CuSnPF (#123), silver dopant on a copper site, with 25% silver by r2SCAN → electronic density of states near the Fermi level (within about 0.4 eV) 0.147 states/eV per atom
Al3P2As (#119), (100)-oriented surface, film 3.9 angstroms in thickness by HSE06@PBE → ionization potential 6.27 eV
Ga3Al4As7 (Cm), neutral As vacancy (site 7 of 7), 42-atom cell by LDA (remark: doubtful) → M_tot per cell 0.251 μ_B, maximum site-projected spin moment 0.020 μ_B
AlInS3 (#8), 2D sheet, 3 layers thick by HSE06 → theoretical Eg (direct) 2.509 eV
ZnCu4 (#87) by RPBE (remark: doubtful: it includes the strain energy of another functional's geometry) → heat of formation -0.04 eV per atom
PbSnPCl (#10) by PET-OMAD-S (machine-learned potential) → K0 46 GPa
GeO2 (germanium dioxide), slab cut parallel to the (001) plane, approximately 11 Å thick, with Se on the outermost O sites by PBE0@PBE → theoretical bandgap energy 3.12 eV
ZrHfN2 (#187) by PBE (remark: doubtful) → average Fermi velocity 4.774 10⁵ m/s
Al2CuAg (#187) by SevenNet-0 (machine-learned potential) → elastic constant C44 24.81 GPa, VRH Poisson's ratio 0.407, polycrystalline P-wave velocity 4.556 km/s, shear sound speed (polycrystalline) 1.801 km/s, θD from elastic constants 243.4 K
In2TeSe (#160), 2D sheet, 2 layers thick by PBEsol+D3(BJ) → conduction-band effective mass 0.14 m_e
monoclinic gallium oxide, (001)-oriented surface, film 11.3 angstroms in thickness by LDA → electron affinity 6.02 eV [observed: Ga2O3 (C2/m): electron affinity 4 eV]
MnCo3 (#221), (111)-oriented surface, film 7.9 angstroms in thickness by RPBE (remark: doubtful) → electron work function 5.03 eV
AuPd, slab cut parallel to the (11-20) plane, ~7 Å thick ({110} of the parent cubic lattice), outermost Pd replaced by Pt by r2SCAN → electronic density of states near the Fermi level (within about 0.2 eV) 0.816 states/eV per atom
GaAlN2 (P4/mmm), (110) surface, 16.6 Å film by PBE+D3(BJ) → theoretical bandgap energy 0.85 eV
Sn2CuCo (#164) by PBEsol → volume per atom 17.3 Å³/atom
ZrHf2S4Se2 (#12) by PBE+D3(BJ) → reciprocal of the direction-averaged inverse hole effective mass 0.510 m_e, Hill shear modulus 26.79 GPa, VRH Young's modulus 64.77 GPa, VRH Poisson's ratio 0.209